DFT results

| Formula | Space group | Theory | Formation energy from the elements [eV atom⁻¹] |
|---|---|---|---|
| ordered ZrSSe<sub>0.5</sub>Te<sub>0.5</sub> | Cm | rev-vdW-DF2 | -1.41 |